First-principles data

yttrium iridium boride YIr$_{3}$B$_{2}$ (P6/mmm), boron-site carbon (CB), site fraction 1/12
functional: DFT-PBEsol
average DOS within approximately ±0.4 eV of the Fermi level: 0.333 states/eV per atom

intermetallic Ti$_{4}$WCo$_{3}$ (P4/mmm), titanium-site zirconium (ZrTi) (next to 4 Co, 6 Ti and 4 W), site fraction 1/16
functional: DFT-r2SCAN
ΔE$_{sub}$: 0.68 eV

intermetallic CaAgAl$_{6}$ (P4/mmm), neutral aluminum on the calcium site (AlCa), 32 atoms per supercell, pure elements as reference
functional: r2SCAN+rVV10
remark: doubtful: it includes the strain energy of another functional's geometry
formation enthalpy: 2.92 eV

Mn2AlGa5 (C222)
functional: BLYP
remark: doubtful: it includes the strain energy of another functional's geometry
excess enthalpy over a mechanical mixture of I4/mmm MnAl$_{3}$ and I4/mmm MnGa$_{3}$: 0.432 meV per atom